Calculated properties

When the Ga_Cu defect in L12 Au3Cu (1/8 substitution) is calculated with r2SCAN meta-GGA, the density of states within about 0.4 eV of the Fermi energy is 0.294 states/eV per atom.
When the Au_W defect in orthorhombic tungsten diphosphide (dopant: Au, 25%) is calculated with HSE06 hybrid DFT, the density of states within about 0.4 eV of the Fermi energy is 0.232 states/eV per atom.
When the Ir_Si defect in Mn5Si3-type Y5Si3 (1/12 substitution) is calculated with HSE06 hybrid DFT, the density of states within about 0.4 eV of the Fermi energy is 0.455 states/eV per atom.
We ran TM on a neutral H interstitial in Fe2TlS2 (I4/mmm) (25-atom cell) and found that its density of states within about 0.4 eV of the Fermi energy is 0.527 states/eV per atom.